As measured, ZnTe (F-43m) has a band gap of 2.26 eV (298 K).
Q: What does B3PW91 give for zinc telluride [F-43m]?
A: The theoretical Eg^dir is 2.544 eV.

Task: estimate the PBE0@PBE result for Li2H2OS [Pm].
Answer: theoretical Eg^dir 5.369 eV